Computed values

a-InGaZnO₄ at a low density of 5.53 g/cm³, In atom (bonded to 6 O at 2.15 to 2.25 Å), non-defective cell, melt-quench realization 2 by r2SCAN meta-GGA (remark: such values missed their lab check, which had only other elements; a learned potential made the glass; the sign means little, as η is near 1) → nuclear quadrupole interaction constant C_Q(¹¹⁵In) -124 MHz, asymmetry parameter of the nuclear quadrupole interaction 0.93
amorphous In2O3, In atom (bonded to 5 O; 3.33 Å from the defect) at interstitial H (charge -1; as H on metal; nearest metals In at 1.8 Å, In at 1.9 Å, In at 3.2 Å, In at 3.3 Å and In at 3.4 Å) by HSE06 on r2SCAN geometries (remark: such values missed their lab check, which had only other elements; a learned potential made the glass; usually not the lowest form at this charge; includes a lasting rearrangement of the glass; the sign means little, as η is near 1) → nuclear quadrupole interaction constant C_Q(¹¹⁵In) 96 MHz